According to r²SCAN + spin-orbit coupling, CoRuRh4 (Pmmm, No. 47) has an orbital moments (spins along c, Co) of 0.094 μB and an orbital moments (spins along b, Co) of 0.088 μB.
According to r2SCAN, Pd2PtGe (Fmmm) has a width of hyperbolic range of 0.00 eV and a mean interband ε2 from 800 to 2500 nm of 45.
According to r2SCAN, TiPt2Au (Pmmn, No. 59) has a mean Bader basin volume (Ti) of 9.1 Å³, a mean Bader basin volume (Pt) of 18.1 Å³ and a mean Bader basin volume (Au) of 17.2 Å³.
At the r2SCAN level, Ag4Zn4Al (I4/mmm, No. 139) shows a field gradient Vzz (Al) of -0.33 ×10²¹ V/m², a field gradient's asymmetry (Al) of 0.00, a quadrupole coupling size (Al) of 1.17 MHz and a highest NQR line (Al) of 0.352 MHz.
According to r2SCAN, LaZn2Ge2 (P4/nmm) has a mean Bader basin volume (La) of 22.9 Å³, a mean Bader basin volume (Zn) of 15.7 Å³ and a mean Bader basin volume (Ge) of 22.6 Å³.
According to r2SCAN, NdMg2Cu9 (P6_3/mmc, No. 194) has a width of hyperbolic range of 0.00 eV and a mean interband ε2 from 800 to 2500 nm of 60.
According to r2SCAN, Y4AsP2S (P2/m, No. 10) has a formation energy of -2.01 eV per atom.
According to HSE06, K2MgPu3O12 (P-1, No. 2) has a computed band gap of 2.51 eV.